First-principles data

Within HSE06 hybrid DFT, the (Al_Si–C_Si) defect complex in β-trisilicon tetranitride (charge 0, spin 1/2, about C1 symmetry, nucleus: N with 2 Si at 1.72 Å, with the most spin) is found to have a principal ¹⁴N hyperfine value (smallest in size) of -10.8 MHz, a principal ¹⁴N hyperfine value (middle in size) of -11.5 MHz, a principal ¹⁴N hyperfine value (largest in size) of 97.4 MHz and a core-polarization part of the isotropic ¹⁴N hyperfine coupling of -35.8 MHz.